Simulation summary

According to WC, Al₆Cu [No. 148] has an electronic density of states near the Fermi level (within about 0.4 eV) of 0.401 states/eV per atom.